PbInRu in Imma, no. 74 by PET-OMAD-S (machine-learned potential) (remark: doubtful: the cell and its end members may not have kept one structure) → ΔE_mix vs. P4/mmm RuIn2 and P4/mmm RuPb2 19.70 meV per atom
Pt2Ni12Ge7 in P-6, In substituting for Ge (site 1 of 3), 1 in 14 by PET-OMAD-S (machine-learned potential) → energy of substitution 1.4 eV